amorphous InGaZnO4 (cooled at 3 K/ps), 96 O atoms, defect-free, quenched sample 5 | DFT (r2SCAN) (remark: not checked against measurements; a learned potential made the glass) | initial-state O 1s core-electron binding energy (CEBE) relative to the mean of all O atoms, averaged across the 6 with bonds to 2 In and 2 Zn -0.24 eV | initial-state O 1s core-electron binding energy (CEBE) relative to the mean of all O atoms, averaged across the 6 with bonds to 3 In and 1 Ga 0.27 eV | initial-state O 1s core-electron binding energy (CEBE) relative to the mean of all O atoms, averaged across the 3 with bonds to 3 In and 1 Zn 0.02 eV | initial-state O 1s core-electron binding energy (CEBE) relative to the mean of all O atoms, averaged across the 10 with bonds to 1 In and 2 Ga 0.20 eV | average initial-state O 1s binding energy shift of the 18 atoms coordinated by 1 In, 1 Ga and 1 Zn relative to the overall O average -0.06 eV | average initial-state O 1s binding energy shift of the 8 atoms coordinated by 1 In, 1 Ga and 2 Zn relative to the overall O average 0.30 eV